DFT results

## CN* → C* + N* on Ru(0001)
harmonic transition-state theory on RPBE//rev-vdW-DF2 results
remark: the barrier may be too low, as DFT didn't follow the whole path
log10 of the forward rate constant in s⁻¹ (200 °C): -2.3
log10 of the forward rate constant in s⁻¹ (300 °C): 0.3
log10 of the forward rate constant in s⁻¹ (400 °C): 2.2
log10 of the backward rate constant in s⁻¹ (300 °C, per site at unit coverages): -5.8

## CH2CHC(O)CCHC* → CHCHC(O)CCHC* + H* on Mo(110)
harmonic transition-state theory on rev-vdW-DF2 results
remark: this method missed its lab check on barriers
log10 of the forward rate constant in s⁻¹ (200 °C): 8.9
log10 of the forward rate constant in s⁻¹ (300 °C): 9.7
log10 of the forward rate constant in s⁻¹ (400 °C): 10.2
log10 of the backward rate constant in s⁻¹ (300 °C, per site at unit coverages): 3.9

## Rh(c-CH2CH2CHCHCH2CHCHCH)* → Rh* + c-CH2CH2CHCHCH2CHCHCH* on Rh(211)
harmonic transition-state theory on optB88-vdW//rev-vdW-DF2 results
remark: the same calculation in rev-vdW-DF2 missed its lab check on barriers; the barrier may be too low, as DFT didn't follow the whole path; DFT didn't follow the whole path
log10 of the forward rate constant in s⁻¹ (200 °C): 4.8
log10 of the forward rate constant in s⁻¹ (300 °C): 6.3
log10 of the forward rate constant in s⁻¹ (400 °C): 7.3
log10 of the backward rate constant in s⁻¹ (300 °C, per site at unit coverages): 5.7

## reaction Ir(cyclo[C(CHCH3)CHCHCHCH])* → Ir* + cyclo[C(CHCH3)CHCHCHCH]* on Ir(111) precovered with 5.8 O per nm², slab cell with a surface area of 1.03 nm²
harmonic transition-state theory on RPBE//rev-vdW-DF2 results
remark: the path may rise further; only an estimate, as no saddle converged
log10 of the forward rate constant in s⁻¹ (200 °C): -13.6
log10 of the forward rate constant in s⁻¹ (300 °C): -9.5
log10 of the forward rate constant in s⁻¹ (400 °C): -6.6
log10 of the backward rate constant in s⁻¹ (300 °C, per site at unit coverages): -3.4

## elementary step CH3CCH* → CH2CCH* + H* at the N/Ti-terminated (100) surface of TiN
harmonic transition-state theory on rev-vdW-DF2 results
remark: this method missed its lab check on barriers
log10 of the forward rate constant in s⁻¹ (200 °C): 3.6
log10 of the forward rate constant in s⁻¹ (300 °C): 5.4
log10 of the forward rate constant in s⁻¹ (400 °C): 6.7
log10 of the backward rate constant in s⁻¹ (300 °C, per site at unit coverages): 4.8
log10 of the reaction probability per collision from the gas (300 °C): -6.8